First-principles data

We ran r2SCAN shifted to the HSE06 gap on AgCu2InF8 [I-4, No. 82] and found that its calculated onset energy in excess of the band gap E_g is 0.07 eV, its threshold energy for direct absorption of 10 per micrometer is 2.71 eV, its direct contribution to the absorption coefficient at 589 nm is 0.00 per μm and its ideal solar cell efficiency for a 0.5 μm thick absorber with direct absorption only is 8.1 %.